First-principles data

According to r²SCAN, a nearest-neighbor $\mathrm{N_{O}}$–$\mathrm{V_{O}}$ pair in m-HfO$_{2}$ (defect charge +1, O sites with CN = 3 (host O–Hf 2.04–2.14 Å) and CN = 4 (host O–Hf 2.14–2.25 Å)) (remark: such values missed their lab check) has an initial-state O 1s BE shift vs. pristine bulk (one atom, 5.1 Å from defect center) of 0.42 eV.
According to B3LYP-D4/C-PCM, the sixth intermediate in the aqueous cleavage of the Si-N bond of Si(NH2)F2-NH2 (a cluster model of silicon nitride) by H3PO4 (3 further explicit waters, etchant at 1 mol/L, associative path; at this point: adduct) has a r(Si–N_leaving) of 1.920 Å.
According to transition-state theory on r²SCAN+rVV10, the reaction SiMe3(NHSiMe3) → C6H18NSi2* + H* (by C-H scission; SiMe3(NHSiMe3) = hexamethyldisilazane) on bare Cu(111) (0.88 nm² cell, gas at 10 Pa) (remark: this method missed its lab check on sticking probabilities; assumes that the H is carried off; crowded by its periodic images) has a log₁₀ of the net reaction rate per surface site (s⁻¹) at 150 °C, side reactions ignored of -4.8, a log₁₀ of the net reaction rate per surface site (s⁻¹) at 250 °C, side reactions ignored of -4.0, a log₁₀ of the net reaction rate per surface site (s⁻¹) at 350 °C, side reactions ignored of -3.5 and a log₁₀ of the net reaction rate per surface site (s⁻¹) at 450 °C, side reactions ignored of -3.1.
According to scalar-relativistic ωB97M-V, a two-atom system of uncharged P and Ar in free space (for the lowest-energy unrestricted determinant found) (remark: unlike r2SCAN's) has a N↑ − N↓ at 0.15 Å separation of 1 and a N↑ − N↓ at 0.9 Å separation of 1.
According to r²SCAN, an H atom (neighbours Ga at 1.64 Å (which has 3 O), Ga at 1.83 Å (4 O); nearest O at 2.60 and 2.64 Å) at an O vacancy holding one H (charge 0; as H on metal; the missing O was bonded to 1 In and 2 Ga; nearest metals Ga at 1.9 Å, Ga at 1.9 Å, Zn at 3.0 Å, Ga at 3.1 Å and Ga at 3.2 Å) in amorphous In-Ga-Zn oxide (In:Ga:Zn = 1:2:1) (remark: not checked against measurements; a learned potential made the glass; this form is never the stable one in HSE06) has a ¹H a$_{iso}$ of 8 MHz, a smallest-magnitude principal value of the ¹H hyperfine tensor of 7.3 MHz, a principal ¹H hyperfine coupling constant of intermediate magnitude of 7.5 MHz and a ¹H hyperfine coupling tensor principal component (largest in magnitude) of 9.2 MHz.
According to ωB97M-V//ωB97X-D3(BJ), gaseous GeCl3I (name: trichloroiodogermane) (remark: not checked against measurements; probably a little low, as the bonds to iodine come out too short) has an EA_v of 1.04 eV and a negative-ion vertical detachment energy of 3.44 eV.
According to scalar-relativistic r²SCAN, a two-atom system of uncharged Si and Pb in free space (most stable electronic state found, E = 0 for the dissociated atoms) (remark: not checked against measurements; lacks spin-orbit coupling, which matters here) has a pair potential V(r) at r = 1 Å of 138.1 eV, a pair potential V(r) at r = 1.1 Å of 88.51 eV, a pair potential V(r) at r = 1.2 Å of 57.58 eV, a pair potential V(r) at r = 1.3 Å of 37.67 eV, a pair potential V(r) at r = 1.4 Å of 24.50 eV and a pair potential V(r) at r = 1.5 Å of 15.61 eV.
According to r²SCAN+rVV10, Sn-alloyed polar Pca2₁ ZrO$_{2}$ with Sn on 12.5% of cation sites (fully relaxed Zr$_{28}$Sn$_{4}$O$_{64}$ supercell, one special quasi-random structure) (remark: not checked against measurements) has a mean high-frequency relative permittivity of 4.99.
At the RPBE on rescaled r²SCAN geometries level, (111) cleavage through a layer of interstitial H in Al (space group #225) (2 H per primitive in-plane unit cell (planar density 29.04 × 10¹⁴ cm⁻²), electrically neutral cell, fracture plane between layers originally 2.30 Å apart) (remark: not checked against measurements; the guests by themselves already part the crystal) shows a relaxed work of separation W$_{sep}$ (both surfaces combined) of -1.215 J m⁻².
At the rev-vdW-DF2//r²SCAN+rVV10 level, Si2Cl6 adsorbed on a full inhibitor layer of aniline (bound by aniline → C6H6N* + ½ H2; 2.0 per nm²) on clean (110) facet of W (simulation cell cross-section 1.48 nm²) (remark: not checked against measurements) shows a molecular E$_{ads}$, negative for exothermic adsorption of -2.17 eV.
At the LAK on r²SCAN geometries level, an In atom (with a share of the trapped electrons; neighbours O at 2.16, 2.24, 2.24, 2.29 and 2.43 Å; nearest metal Zn at 2.66 Å; 2.57 Å from the defect) at interstitial H (charge -1; as a hydroxyl; nearest metals Zn at 2.5 Å, In at 2.6 Å, Ga at 2.6 Å, Zn at 2.6 Å and Zn at 2.7 Å) in amorphous In-Ga-Zn oxide (In:Ga:Zn = 2:1:2) (remark: such values missed their lab check, which had only other elements; a learned potential made the glass; it may ionize in a larger cell; metals trap two of the electrons, and in HSE06 such forms are almost never as stable as charge +1; the sign means little, as η is near 1) shows a nuclear quadrupole interaction constant C_Q(¹¹⁵In) of -265 MHz and an asymmetry parameter of the nuclear quadrupole interaction of 0.87.
According to PBE0-D3(BJ)//ωB97X-D3(BJ), dissociative electron attachment to gas-phase InCl(NH$_{2}$) yielding Cl⁻ and In(NH$_{2}$) (remark: not checked against measurements) has a reaction threshold energy from thermochemistry at 0 K of -1.18 eV.
According to PBE0-D3(BJ)//ωB97X-D3(BJ), the gas-phase ion-pair formation e⁻ + TiCl4(PMe3) → TiCl3(PMe3)⁺ + Cl⁻ + e⁻ (remark: not checked against measurements) has a reaction threshold energy from thermochemistry at 0 K of 6.57 eV.
According to ωB97X-D3(BJ), gaseous Hmmp (name: 1-methoxy-2-methyl-2-propanol) has a r$_{min}$(C–H bond) of 1.099 Å, a longest bonded C–H distance of 1.108 Å, a r$_{min}$(C–O bond) of 1.410 Å, a longest bonded C–O distance of 1.430 Å, a shortest C–C bond of 1.525 Å and a C-C bond length (max.) of 1.532 Å.
According to r²SCAN + T-matrix and Boltzmann transport, $\mathrm{N_{O}}$ in ZnInGaO$_{4}$ (space group #160) (ordered structure, O site coordinated by 3 Ga and 1 Zn, -1 charge state, electron-phonon scattering neglected, defect concentration 1×10²⁰ cm⁻³, directionally averaged) (remark: this method missed its lab check on dopants that give free carriers; the real, disordered material conducts heat much less well) has a κ$_{L}$ (300 K, defect mass perturbation only) of 24.8 W/m·K.
According to HISS, an O vacancy near the interface of orthorhombic Hf0.5Zr0.5O2(100) on amorphous SiO2 (0.7 Å into the orthorhombic Hf0.5Zr0.5O2 from interface 1, at a site bonded to 1 Hf + 1 Zr, Fermi level at the VBM of orthorhombic Hf0.5Zr0.5O2, against O2 molecules) (remark: one site in one model; not checked against measurements) has a ΔE$_{f}$, charge state +2 of -3.83 eV, a ΔE$_{f}$, charge state +1 of 1.22 eV and a ΔE$_{f}$, charge state 0 of 6.80 eV.